Crystal & Space group & Method & Energy of formation [eV/atom] & lab value \\
\hline
Y$_{3}$Ni$_{2}$Cu$_{9}$ & Immm & r²SCAN & -0.19 & - \\
Cu$_{4}$TiSe$_{4}$ & I$\bar{4}$2m & HSE & -0.66 & - \\
LiCa4YMg2S8 & C2/m & r²SCAN & -2.15 & - \\
LiSrGaN$_{2}$ & P2$_{1}$/c & r²SCAN & -0.74 & - \\
LaTa$_{2}$Ru$_{3}$ & I4/mmm & r²SCAN & -0.38 & - \\
InSbO$_{3}$ & R$\bar{3}$ & rev-vdW-DF2 & -1.49 & - \\
PdSn4Te4 & P-43m & r2SCAN+rVV10 & -0.23 & - \\
UTaC$_{2}$ & P6$_{3}$/mmc & r²SCAN & -0.56 & - \\
Cu$_{2}$ZrO$_{4}$ & I4$_{1}$/a & r2SCAN+U & -2.08 & - \\
Fe$_{2}$O$_{3}$ & Cmc2$_{1}$ & HSE & -1.69 & Fe2O3 (haematite, R-3c): formation enthalpy -824.2 kJ/mol (298.15 K) \\
Ti$_{4}$Nb$_{3}$Pt$_{5}$B$_{15}$ & P3m1 & r²SCAN & -0.76 & - \\
Th$_{3}$NiPt$_{2}$ & Cmcm & r²SCAN & -0.98 & - \\
LiRuZnSb & F$\bar{4}$3m & r2SCAN+rVV10 & -0.18 & - \\
CoPt2 & P63/mmc & r²SCAN & -0.09 & - \\
Cd9Zn2InPTe11 & P3m1 & HSEsol & -0.50 & - \\
Ba$_{7}$Ca$_{16}$GeBr$_{48}$ & P31m & r2SCAN0 & -2.37 & - \\